Simulation summary

When Nb₂CS MAX phase [P6₃/mmc, #194] is calculated with r²SCAN+rVV10, the density of states within about 0.2 eV of the Fermi energy is 0.392 states/eV per atom.
When InAlO₃ [R3c, #161] is calculated with DFT (PBE), the static dielectric constant κ is 14.2.
We ran DFT (PBE) on cubic double perovskite Sr₂AlSbO₆ and found that its effective mass of electrons is 0.28 m_0.
We ran PBE0 on Al4AsSb3 [Amm2] and found that its calculated band gap Eg is 1.83 eV.